First-principles data

PBEsol predicts that WGe<sub>2</sub>SiO<sub>8</sub> (Cmm2, orthorhombic) has a min. optical phonon freq. at Γ (imag. as negative) of 167.1 cm^-1.